| Compound | Space group | System | Theory | Remark | Result |
|---|---|---|---|---|---|
| wurtzite Al0.67Sc0.33N with Mg on 2.08% of the cation sites and O on 2.08% of the anion sites | - | stress-free, one quasi-random Al31Sc16MgN47O cell | hybrid DFT (HSE06) | the same calculation in r2SCAN+rVV10 missed its lab check | high-frequency relative permittivity ε$_∞$ perpendicular to c 4.71; optical dielectric constant along the c-axis 4.92 |
| gaseous Cu(mmp) | - | mmp: 1-methoxy-2-methyl-2-propoxo | PBE0-D3(BJ) | - | dipole moment 4.23 D; orbital energy of the HOMO -5.69 eV; calculated ε$_{LUMO}$ − ε$_{HOMO}$ 3.73 eV; zero-point vibrational energy 414.6 kJ mol⁻¹; standard absolute molar entropy, 298 K 418 J/(mol K); strongest IR band position (harmonic) 1155 1/cm |
| C54 titanium disilicide | #70 | vanadium incorporated on the Ti sublattice | DFT (PBEsol) | not checked against measurements | relaxation volume ΔV$_{rel}$ -4.4 Å^3; rate of change of formation energy with (001) in-plane biaxial tensile strain 66 meV/%; strain coefficient of the formation energy for uniaxial stress along [100], tension positive 29 meV/% |
| face-centered cubic silver | - | Co at a substitutional site ($\mathrm{Co_{Ag}}$) | DFT (r2SCAN) | the same calculation in PBEsol missed its lab check | principal value of the isotropic elastic dipole tensor, P (positive = expansive) -2.9 eV |
| first intermediate in NH$_3$-induced Si–O bond rupture in water for a Si(OSiH$_3$)$_2$(OH)–OSiH$_3$ cluster representing SiO$_2$ | - | 3 further explicit waters, etchant at 1 mol/L, associative path; at this point: adduct | B3LYP-D4/C-PCM | - | Si–O distance to the leaving group 1.670 angstrom; new Si–N bond length 2.004 angstrom; angle of the new bond relative to the bond to the leaving group 85 ° |
| ruthenium aluminide | #221 | cleavage along the (100) plane, interlayer spacing 1.49 Å at the cut, Ru termination on one face and Al on the other | r²SCAN+rVV10 on r²SCAN geometries | not checked against measurements; r2SCAN probably overstates the clean faces' magnetism | ideal work of separation to form two surfaces relaxed with (1×1) periodicity 6.20 J/m2; rigid W$_{sep}$ (both faces together, unrelaxed) 6.67 J/m2; maximum traction under rigid separation (estimated at the r2SCAN peak-traction opening) 38.2 GPa |
| β-Si3N4 | P63/m | Hf on Si's site next to a vacancy of N, charge +1, on the N site with 3 Si at 1.73 Å, atom: Si with 3 N at 1.71 to 1.78 Å, 1.8 Å from the defect | PBEsol ΔSCF on r²SCAN geometries | such values missed their lab check; the frozen core may make Si's shifts 10 to 20% too large | ΔBE(Si 2p) vs. defect-free bulk 0.36 eV |
| Si$_4$O$_5$N$_2$ glass | - | reaction Si-N + HF → Si-F + H-N of one molecule with one Si-N bond, one site selected as typical, initial bond length 1.73 Å, attacked Si linked to 2 O and 2 N, leaving-group N to 3 Si at 131° and 131° to the bond being broken | r²SCAN on r²SCAN+rVV10 geometries | the same calculation in r2SCAN+rVV10 missed its lab check on reaction energies; a learned potential made the glass; the attacked bond doesn't fully break | ΔE$_r$ with respect to the isolated gas molecule and the empty glass host (exothermic if < 0) -0.15 eV |
| reaction of adsorbed H$_2$O with adsorbed Br to form adsorbed HBr and adsorbed OH on the Si-terminated (112) surface of MoSi$_2$ in the tetragonal structure | - | - | rev-vdW-DF2 | - | O–H distance in the transition state, breaking bond 1.48 angstrom; transition-state H–Br distance for the bond being formed 1.56 angstrom; rigid-slab imaginary frequency at the first-order saddle point, given as a positive number 53 1/cm; net adsorbate charge at the transition state from Bader analysis -0.77 e; zero-point energy correction to the forward activation energy -0.12 eV |
| gas-phase oxidative addition NbCp(CO)3 + H2 → NbH2Cp(CO)3 | - | - | PW6B95-D3(BJ)//ωB97X-D3(BJ) | the same calculation in ωB97M-V missed its lab check on activation energies | enthalpy of the singlet transition state for step 2 of 2 relative to the separated reactants at 298 K -53.1 kJ mol⁻¹ |
| monoclinic ZrO2 | P21/c | C on O's site next to a vacancy of O, charge +1, spin 1/2, on the O site with 4 Zr at a mean 2.21 Å and the O site with 3 Zr at a mean 2.09 Å, about C1 symmetry, nucleus: O with 4 Zr at 2.14 to 2.34 Å, 2.67 Å from the atom with the most spin | DD-PBE0 on HSE06 geometries | this charge is never the stable one | ¹⁷O A$_{iso}$ -26.4 MHz; ¹⁷O axial hyperfine parameter b with A∥ = a + 2b -10.0 MHz; ¹⁷O NQCC -0.96 MHz; Voronoi spin population of the atom 0.064 electrons |
| titanium aluminide | #123 | N bound to the Al vacancy, N coordinated by 1 Al and 4 Ti, vacancy formation energy included, N from NH$_3$ releasing H$_2$, removed Al referenced to elemental Al | r²SCAN+rVV10 on rescaled r²SCAN geometries | not checked against measurements; run without spin, though r2SCAN would give the crystal moments | solution energy E$_{sol}$ excluding zero-point energy 0.91 eV; solution energy E$_{sol}$ with r²SCAN ZPE 0.49 eV |
| a single Co adatom on TiN(111), with a full layer of NH in the places of the next N | - | unreacted with the surface | r²SCAN+rVV10 | this method missed its lab check; an idealized termination | energy released on adsorbing a free atom from vacuum (positive if exothermic) 3.03 eV |
| gas-phase reaction Si(nPr)(OMe)3 → SiH(nPr)(OMe)2 + HCHO | - | - | PBE0-D3(BJ) | not checked against measurements | enthalpy change of the reaction at 298 K 210.1 kJ mol⁻¹; ΔrS(298 K, 1 bar) 158 J/(mol K) |
| OH-terminated amorphous HfO$_2$ (6.7 OH nm⁻²) | - | reaction O-H* + Ru(EtCp)2 → O-Ru(EtCp)* + EtCpH (Ru(EtCp)2 = bis(ethylcyclopentadienyl)ruthenium) at a full inhibitor layer of acetylacetone (enol) (bound by Hacac + OH* → C5H7O2* + H2O; 3.3 per nm²), 1.19 nm² supercell | rev-vdW-DF2//r²SCAN+rVV10 | not checked against measurements; a surface atom is drawn up, over an unknown barrier; one patch of a glass that a learned potential made | energy of the adsorbed products relative to the separated reactants 3.01 eV; overall energy change of reaction from isolated reactants to isolated products 3.79 eV |
| low-density amorphous InGaZnO$_4$ (4.75 g/cm³) | - | O atom (bonded to 2 In and 2 Zn; 2.64 Å from the defect) at an O vacancy holding one H (charge +1; as H on metal; the missing O was bonded to 3 In; nearest metals In at 1.9 Å, In at 2.1 Å, In at 2.1 Å, Zn at 3.2 Å and Zn at 3.4 Å) | HSE06 on r²SCAN geometries | such values missed their lab check; a learned potential made the glass | NQCC C_Q for ¹⁷O -1.32 MHz |
| alpha-alumina | #167 | Ga incorporated on the Al sublattice next to C incorporated on the O sublattice ($\mathrm{Ga_{Al}}$–$\mathrm{C_{O}}$), net charge -2 e | DFT (r2SCAN) | - | QTAIM charge of a single O atom 3.7 Å away from the defect centre -1.65 e; QTAIM charge of a single O atom 3.9 Å away from the defect centre -1.66 e; QTAIM charge of a single Al atom 4.2 Å away from the defect centre 2.53 e |
| [Cu(NO$_3$)(H$_2$O)$_3$](aq) | - | tetrahedral, singlet, ligand bound by 1 O; ligand, in any protonation state: nitrate | ωB97M-V/SMD//B3LYP-D4 with no outer waters | - | HOMO eigenvalue -8.415 eV; LUMO level (possibly a diffuse orbital) 0.488 eV; gas-to-solution transfer energy (continuum solvent model) -131.6 kJ mol⁻¹; dipole moment 15.26 D |
| PbTiO$_3$ perovskite | - | pseudomorphic (001) layer, equibiaxial strain -3%, crystal symmetry P4mm, pseudocubic axis convention a ≤ b | PBEsol on r²SCAN+rVV10 geometries | this method missed its lab check; functionals give different forms of the perovskite cell | optical relative permittivity parallel to a 7.22; optical dielectric constant along the b axis 7.22; c-axis electronic dielectric constant 6.66 |
| WSi2 | I4/mmm | interstitial Cl | DFT (PBEsol) | not checked against measurements; may not be converged with the cell's size | defect formation energy relative to the lowest-energy Cl site at the W-rich limit where a native defect becomes spontaneous 6.09 eV; defect formation energy relative to the lowest-energy Cl site at the Si-rich limit where a native defect becomes spontaneous 5.69 eV; relative formation energy of Cl (most stable site = 0) at chemical potentials midway between the two limits 4.77 eV |
| decomposition of adsorbed CHNC to adsorbed CH and adsorbed CN on the Ni(111) surface | - | - | harmonic transition-state theory on rev-vdW-DF2 | this method missed its lab check on barriers | decadic logarithm of the forward rate coefficient in s⁻¹ at 200 °C 9.3; decadic logarithm of the forward rate coefficient in s⁻¹ at 300 °C 10.0; decadic logarithm of the forward rate coefficient in s⁻¹ at 400 °C 10.5; common logarithm of the rate constant of the back reaction in s⁻¹ per site, at 300 °C and unit coverages 3.5 |
| pair of neutral N and La atoms in vacuum | - | lowest-energy spin-unrestricted solution found | scalar-relativistic r²SCAN | - | ⟨S²⟩ at 1.1 Å 0.00; ⟨S²⟩ at 1.2 Å 0.00; ⟨S²⟩ at 1.3 Å 0.00; ⟨S²⟩ at 1.4 Å 0.00; ⟨S²⟩ at 1.5 Å 0.00 |
| vacancy of Pt beside a vacancy of Se in free-standing monolayer 1T-PtSe2 | - | - | hybrid DFT (HSE06) | such sites, shapes and spins missed their lab check | μ$_{spin}$, net, at charge +1 1 Bohr magnetons; μ$_{spin}$, net, at charge -1 1 Bohr magnetons; μ$_{spin}$, net, at charge -2 0.0 Bohr magnetons |
| 4-layer WS$_2$ with AbA BcB AbA BcB stacking | - | site order bottom to top, uppercase = anion, E$_{ext}$ = D/ε0 along +z (up), fixed ions, ΔV = V$_{vac}$(top) − V$_{vac}$(bottom), bare E$_{ext}$ drop excluded | DFT (LDA) | not checked against measurements | step in electrostatic potential at an applied E-field of -2 V nm⁻¹ -4225.0 mV; step in electrostatic potential at an applied E-field of -1 V nm⁻¹ -2152.8 mV; step in electrostatic potential at an applied E-field of -0.4 V nm⁻¹ -909.4 mV; step in electrostatic potential at an applied E-field of 0 V nm⁻¹ -80.5 mV; step in electrostatic potential at an applied E-field of 0.4 V nm⁻¹ 748.4 mV; step in electrostatic potential at an applied E-field of 1 V nm⁻¹ 1991.7 mV |
| 4H-SiC | P63mc | Cl on C's site next to interstitial H, 4H polytype, charge +1, spin 1/2, on the quasi-cubic site of C, about C1 symmetry, nucleus: C with 4 Si at 1.86 to 1.89 Å, 4.36 Å from the atom with the most spin | PBEsol on HSE06 geometries | - | ¹³C Fermi contact term a 48.7 MHz; axial component b of the carbon-13 hyperfine tensor (A∥ = a + 2b) 0.81 MHz; Voronoi spin population of the atom 0.016 electrons |
| BF$_3$ on rutile-phase SnO$_2$(110) bearing 4.7 singly coordinated OH and 4.7 bridging OH per nm² | - | adsorbed as the whole molecule, 0.78 per square nanometre | r²SCAN+rVV10 | not checked against measurements; depends on the slab's thickness; a bond of the surface opens | adsorption energy E$_{ads}$ (negative = exothermic) -1.33 eV |
| amorphous SiO2 with 4.1 OH per nm² | - | reaction Ru(tmm)(CO)3 → Ru(tmm)(CO)2* + CO (Ru(tmm)(CO)3 = tricarbonyl(trimethylenemethane)ruthenium) at a full inhibitor layer of methanesulfonic acid (bound by MeSO3H + OH* → CH3SO3* + H2O; 3.4 per nm²), less one molecule per cell,, 1.45 nm² cell | HSE06-D3(BJ)//r²SCAN+rVV10 | not checked against measurements; one patch of a glass that a learned potential made; the slab has a lower form | energy of the transition state with respect to the separated reactants 1.05 eV; activation barrier from the adsorbed state 1.94 eV; ΔE‡ shift of the TS level by the inhibitor (inhibited − uninhibited, best site on each) 0.11 eV |
| gaseous SiH2Cl⁻ | - | singlet, anion of: chlorosilyl radical | ωB97X-D3(BJ) | - | zero point energy (ZPE) 0.416 eV |
| the aqueous reaction SiF2(NH2)(NHSiH3) + H2O → SiH3(NH2) + SiF2(OH)(NH2) | - | undissociated molecules at 1 mol/L in pure water, no explicit solvent | LC-ωPBE-D3(BJ)/SMD//B3LYP-D4 | checked against only a few measurements | G(products) − G(reactants) at 25 °C -28.6 kJ mol⁻¹ |
| Al$_7$InN$_8$ | #8 | Na incorporated on the In sublattice ($\mathrm{Na_{In}}$), alloy with an ordered atomic arrangement | r²SCAN with HSE06 band edges + a polaron self-interaction correction | an unsure finite-size correction; the host's gap may be too narrow | trap level E$_t$ − E$_v$ (-1/-2) 2.29 eV; trap depth E$_c$ − E$_t$ (-1/-2) 2.24 eV |
| α-gallium oxide | - | Y incorporated on the Ga sublattice ($\mathrm{Y_{Ga}}$), defect charge q = 0, orientation-averaged | r²SCAN + T-matrix and Boltzmann transport | this method missed its lab check | κ$_L$ at room temperature with 1 × 10¹⁷ defects/cm³ 16.3 W m⁻¹ K⁻¹; phonon heat conductivity for 1 × 10¹⁸ defects per cubic centimetre at room temperature 16.3 W m⁻¹ K⁻¹; κ$_{lat}$(300 K) at a defect concentration of 1×10¹⁹ cm⁻³ 16.0 W m⁻¹ K⁻¹; phononic thermal conductivity at room temperature with 1 × 10²⁰ defects per cubic centimeter 14.3 W m⁻¹ K⁻¹; phonon thermal conductivity at room temperature and a defect density of 1 × 10²¹ cm⁻³ 9.43 W m⁻¹ K⁻¹ |
| pair of neutral Ga and In atoms in vacuum | - | lowest state found, referenced to the free atoms | scalar-relativistic LDA | not checked against measurements | pair interaction energy at an interatomic distance of 2.2 Å -1.264 eV; pair interaction energy at an interatomic distance of 2.4 Å -1.726 eV |